Computed values

According to HSE06+D3(BJ), monoclinic antimony sesquioxide (space group P2₁/c, No. 14) (biaxial ε∥ = -2.4%, (010) plane) has a frequency of the lowest Γ-point optical mode (negative values denote imaginary frequencies) of 19.96 cm^-1.
According to HSE06, tetragonal KRb₂TeH (space group P4/mmm, No. 123) (under uniaxial strain of +2% in the [100] direction) has a computed lowest direct band-gap energy E_dir of 3.374 eV.
At the PBEsol level, monoclinic ordered In₀.₅Al₀.₂₅Ga₀.₂₅S₀.₅Te₀.₅ (space group Pm, No. 6) shows a B0 of 30 GPa.
At the LDA level, tetragonal NiLaSb₂ (space group P4/nmm, No. 129) (biaxial ε∥ = +0.5%, (110) plane) shows a density of electronic states g(E) within roughly 0.2 eV on either side of the Fermi level of 0.655 states/eV per atom.
At the PBEsol level, monoclinic InAg₈Au₂Sb (space group C2/m, No. 12) (pressure: 5 GPa) shows a computed bandgap energy of 0.0 eV.
At the PBEsol level, hexagonal Nb₂AgB₆ (space group P6/mmm, No. 191) shows an average volume per atom of 9 Å³/atom.
According to B3LYP, Cu3Al3SeS5 (space group P31m) has a computed lowest direct band-gap energy E_dir of 1.093 eV.
At the r2SCAN+D3(BJ) level, δ-AuSn (space group P63/mmc) (+2% uniaxial strain along [1-100]) shows a computed bandgap energy of 0.0 eV. When unstrained AuSn (B8_1, P63/mmc) is measured, the band gap is 0 eV (a metal, no gap).